DFT results

Crystal & System & Method & Remark & Nuclear quadrupole coupling constant C_Q of ⁶⁷Zn [MHz] & Quadrupole asymmetry parameter η \\
\hline
amorphous InGaZnO4 & Zn atom (bonded to 4 O; 3.05 Å from the defect) at an O vacancy holding one H (charge -1; as H on metal; the missing O was bonded to 2 In and 1 Zn; nearest metals In at 2.0 Å, In at 2.1 Å, Zn at 2.4 Å, Ga at 2.8 Å and Ga at 2.9 Å) & r2SCAN & such values missed their lab check; a learned potential made the glass; metals trap two of the electrons, and in HSE06 such forms are almost never as stable as charge +1 & 20.2 & 0.42 \\